Simulation summary

Crystal & Symmetry & Functional & Result \\
\hline
GeSiS₄ & I4̄, #82 & DFT-LDA & atomic volume 21 A^3/atom \\
CaZnO₂ & Cmcm, #63 & GGA-PBEsol & formation energy per atom -2.2 eV/atom \\